DFT results

formula, space group, case, functional, remark, result
tetragonal SrTiO3, "I4/mcm, #140", "ruthenium replacing titanium (Ru_Ti), spin-polarized, total moment 2 μB at charge state +2 and 3 μB at charge state +1", DD-r2SCAN + one-dimensional multiphonon theory with HSE06 coupling, "a lower electronic state was found; the carrier changes its orbital on the way; depends on the cell's size; may include a distortion of the host itself; from an extrapolated curve; such values missed their lab check badly, and real capture can be far faster", direct multiphonon capture cross-section at 300 K (hole capture at charge +1) 1.4e-16 cm²
4H-SiC, "P63mc, #186", "chlorine–fluorine defect pair (Cl_C–F_i), at the h site of C, total magnetic moment 0 μ_B for q = 0 and 1 μ_B for q = -1, metastable configuration for q = 0", HSE06 + one-dimensional multiphonon theory, "a lower electronic state was found; such values missed their lab check badly, and real capture can be far faster", direct multiphonon capture cross-section at 300 K (electron capture at charge 0) 3.6e-16 cm²; direct multiphonon capture cross-section at 150 K (electron capture at charge 0) 4.5e-16 cm²; direct multiphonon capture cross-section at 450 K (electron capture at charge 0) 3.4e-16 cm²; direct multiphonon capture coefficient at 300 K (electron capture at charge 0) 7.2e-09 cm³/s; activation energy of the capture cross-section near 300 K (electron capture at charge 0) -0.01 eV